1. CsYSe2 (space group P-3m1, #164): GGA-PBEsol (remark: without LO-TO splitting) maximum zone-center phonon frequency (no LO-TO splitting) 205 cm^-1